Formula & Symmetry & Functional & Color coordinate L* & Redness (a*) & Color parameter b* & C* (CIELAB color) \\
\hline
Fe$_{6}$Sn$_{6}$Tm & #191 & r2SCAN & 77 & 0.00 & 4 & 4 \\
FePtRh$_{2}$ & #25 & r2SCAN & 88 & 1 & 0.00 & 1 \\
ordered Ta$_{0.2}$Nb$_{0.8}$Ir & #123 & r2SCAN & 79 & -3 & -4 & 5 \\
AuPd$_{2}$Si$_{4}$ & #166 & r2SCAN & 78 & 3 & 4 & 5 \\
ordered ScTe$_{0.25}$Se$_{0.75}$ & #47 & r2SCAN & 63 & 21 & 39 & 44 \\
IrRh$_{5}$Ta$_{6}$ & #71 & r2SCAN & 79 & -4 & -2 & 5 \\
Ca6Pd2Si & P-62m & r2SCAN & 74 & 6 & 5 & 8 \\
CuFe$_{2}$Pt & #123 & r2SCAN & 83 & -2 & 7 & 7 \\